DFT results

KYS2 (R-3m) | DFT-PBE (remark: without LO-TO splitting) | highest Γ-point phonon frequency 264 cm-1